Calculated properties

UCs2Cl2F4 (space group C2/m, #12); r²SCAN+U; formation enthalpy -3.18 eV atom⁻¹